Computed values

Q: What does r2SCAN ΔSCF give for a K-for-Sn substitution in alpha-SnO (P4/nmm) (charge -1, atom: Sn with 4 O at 2.15 to 2.30 Å, 3.7 Å from the defect) (remark: such values missed their lab check, which had only other elements)?
A: The Sn 3d core-level binding energy shift from the defect-free crystal is -0.39 eV, the initial-state component of the tin 3d XPS chemical shift, referenced to the defect-free host is -0.38 eV and the final-state contribution to the Sn 3d core-level shift relative to the perfect crystal is -0.01 eV.